DFT results

SnMoF$_6$ [C2/m] was studied in r²SCAN+U shifted to the HSE06 gap, where its refractive index at 589 nm in a direction 51° from the a axis equals 1.67, its RI at 589 nm (along b) equals 1.71 and its refractive index at 16° from [001] at a wavelength of 589 nm equals 1.73. Ag2Cr3TaS8 [P1] was studied in r²SCAN shifted to the HSE06 gap, where its refractive index at 589 nm normal to the ab plane equals 3.10, its n(589 nm) at 12° from the b axis equals 3.67 and its refractive index at 589 nm in a direction 12° from the a axis equals 3.73. Within r²SCAN+U shifted to the HSE06 gap, Fe2HfSnO6 [P1] is found to have a refractive index at 589 nm normal to the ab plane of 2.08, a RI at 589 nm (along b) of 2.11 and a refractive index at 589 nm in a direction 30° from the a axis of 2.12. C$_{32}$H$_{30}$Cl$_4$N$_4$O$_4$ [P-1] was studied in r²SCAN+rVV10 shifted to the HSE06 gap, where its n(589 nm) at 34° from the b axis equals 1.65, its refractive index at 589 nm in a direction 32° from the a axis equals 1.79 and its refractive index at 7° from [001] at a wavelength of 589 nm equals 1.83. MgMnSe$_2$ [R3m] was studied in r²SCAN+rVV10 shifted to the HSE06 gap, where its n(E ⊥ c) at 589 nm equals 2.35 and its refractive index along the c axis at 589 nm equals 2.31. Sr$_3$CoRuO$_6$ [C2/c] was studied in r²SCAN+U shifted to the HSE06 gap, where its n(589 nm) at 48° from the b axis equals 2.13, its n(589 nm) at 43° from the b axis equals 2.20 and its refractive index at 589 nm in a direction 34° from the a axis equals 2.38. NiGa$_2$O$_4$ [R3m] was studied in r²SCAN+U shifted to the HSE06 gap, where its n(E ⊥ c) at 589 nm equals 1.98 and its refractive index along the c axis at 589 nm equals 1.99. PdGeF$_6$ [R-3] was studied in r²SCAN shifted to the HSE06 gap, where its n(E ⊥ c) at 589 nm equals 1.57 and its refractive index along the c axis at 589 nm equals 1.59. NiFe(PO4)2 [P21/m] was studied in r²SCAN+U shifted to the HSE06 gap, where its n (λ = 589 nm, E nearly ⊥ ab) equals 1.84, its RI at 589 nm (along b) equals 1.23 and its refractive index at 589 nm in a direction 9° from the a axis equals 2.37. Within r²SCAN shifted to the HSE06 gap, Cs$_3$PtO$_4$ [I4/mmm] is found to have a n(E ⊥ c) at 589 nm of 2.75 and a refractive index along the c axis at 589 nm of 2.01. Within r²SCAN+rVV10 shifted to the HSE06 gap, HgInSBr [P3m1] is found to have a n(E ⊥ c) at 589 nm of 2.54 and a refractive index along the c axis at 589 nm of 3.07. KNaZnO$_2$ [C2/c] was studied in r²SCAN shifted to the HSE06 gap, where its refractive index at 589 nm for light polarized almost perpendicular to the bc plane equals 1.74, its RI at 589 nm (along b) equals 1.74 and its refractive index at 5° from [001] at a wavelength of 589 nm equals 1.81. AgAs$_2$O$_6$ [C2/m] was studied in r²SCAN shifted to the HSE06 gap, where its RI at 589 nm (along b) equals 2.93, its refractive index at 589 nm in a direction 37° from the a axis equals 3.22 and its refractive index at 43° from [001] at a wavelength of 589 nm equals 5.41. Within r²SCAN+rVV10 shifted to the HSE06 gap, Bi2Sn2Se5 [P-3m1] is found to have a n(E ⊥ c) at 589 nm of 5.36 and a refractive index along the c axis at 589 nm of 6.21. Within r²SCAN+rVV10 shifted to the HSE06 gap, SnSeS [P6$_3$mc] is found to have a n(E ⊥ c) at 589 nm of 3.34 and a refractive index along the c axis at 589 nm of 3.26. Tl$_2$SnGeCl$_6$ [Cm] was studied in r²SCAN+rVV10 shifted to the HSE06 gap, where its refractive index at 589 nm for light polarized almost perpendicular to the bc plane equals 2.11, its RI at 589 nm (along b) equals 2.13 and its refractive index at 8° from [001] at a wavelength of 589 nm equals 2.17. Within r²SCAN shifted to the HSE06 gap, Ba$_3$CaRu$_2$O$_9$ [P-3m1] is found to have a n(E ⊥ c) at 589 nm of 2.61 and a refractive index along the c axis at 589 nm of 2.64. Li₂Pb₂US₆ [C2/m] was studied in r²SCAN+rVV10 shifted to the HSE06 gap, where its n (λ = 589 nm, E nearly ⊥ ab) equals 2.64, its refractive index at 589 nm in a direction 5° from the a axis equals 3.01 and its RI at 589 nm (along b) equals 3.09. Within r²SCAN+rVV10 shifted to the HSE06 gap, C$_{12}$H$_{17}$NOZn [P-1] is found to have a n(589 nm) at 54° from the b axis of 1.61, a refractive index at 589 nm in a direction 36° from the a axis of 1.96 and a n(589 nm) at 39° from the b axis of 2.28. TcP2O7 [P21] was studied in r²SCAN shifted to the HSE06 gap, where its refractive index at 30° from [001] at a wavelength of 589 nm equals 1.77, its RI at 589 nm (along b) equals 1.82 and its refractive index at 589 nm in a direction 13° from the a axis equals 1.84. CsAu$_3$Se$_2$ [P-3m1] was studied in r²SCAN shifted to the HSE06 gap with spin–orbit coupling, where its n(E ⊥ c) at 589 nm equals 2.95 and its refractive index along the c axis at 589 nm equals 2.68. Within r²SCAN shifted to the HSE06 gap, Li$_3$Ce$_2$AgS$_6$ [C2/m] is found to have a refractive index at 589 nm in a direction 51° from the a axis of 2.65, a RI at 589 nm (along b) of 2.00 and a refractive index at 36° from [001] at a wavelength of 589 nm of 2.75. ZrTeSe$_4$ [P2/m] was studied in r²SCAN+rVV10 shifted to the HSE06 gap, where its refractive index along the c axis at 589 nm equals 4.50, its real part of the refractive index for E ∥ a at 589 nm equals 3.71 and its RI at 589 nm (along b) equals 5.69. Y$_2$ScAlO$_6$ [P2$_1$/c] was studied in r²SCAN shifted to the HSE06 gap, where its n (λ = 589 nm, E nearly ⊥ ab) equals 1.96, its RI at 589 nm (along b) equals 1.99 and its refractive index at 589 nm in a direction 6° from the a axis equals 2.00. Within r²SCAN+U shifted to the HSE06 gap, TiNbO$_4$ [I4$_1$md] is found to have a n(E ⊥ c) at 589 nm of 2.61 and a refractive index along the c axis at 589 nm of 3.78. MgHgBr4 [R-3m] was studied in r²SCAN+rVV10 shifted to the HSE06 gap, where its n(E ⊥ c) at 589 nm equals 2.11 and its refractive index along the c axis at 589 nm equals 2.09. KLi2TiCl6 [P-1] was studied in r²SCAN+U+rVV10 shifted to the HSE06 gap, where its refractive index at 33° from [001] at a wavelength of 589 nm equals 1.70, its n(589 nm) at 61° from the b axis equals 1.72 and its refractive index at 589 nm in a direction 29° from the a axis equals 1.73. Li2Mn3SbO8 [C2/m] was studied in r²SCAN+U shifted to the HSE06 gap, where its refractive index at 6° from [001] at a wavelength of 589 nm equals 2.05, its RI at 589 nm (along b) equals 2.09 and its refractive index at 589 nm for light polarized almost perpendicular to the bc plane equals 2.28. Within r²SCAN+U+rVV10 shifted to the HSE06 gap, TlMnSnBr$_5$ [C2/c] is found to have a refractive index at 35° from [001] at a wavelength of 589 nm of 2.17, a refractive index at 589 nm in a direction 12° from the a axis of 2.18 and a RI at 589 nm (along b) of 2.20. CsHgInF$_6$ [Imma] was studied in r²SCAN shifted to the HSE06 gap, where its real part of the refractive index for E ∥ a at 589 nm equals 1.54, its RI at 589 nm (along b) equals 1.53 and its refractive index along the c axis at 589 nm equals 1.53. Within r²SCAN shifted to the HSE06 gap with spin–orbit coupling, Ba$_2$SrBi$_2$ [P-3m1] is found to have a n(E ⊥ c) at 589 nm of 3.45 and a refractive index along the c axis at 589 nm of 3.48. RbLi₂CeBr₆ [R3̄] was studied in r²SCAN+U shifted to the HSE06 gap, where its n(E ⊥ c) at 589 nm equals 1.62 and its refractive index along the c axis at 589 nm equals 1.60.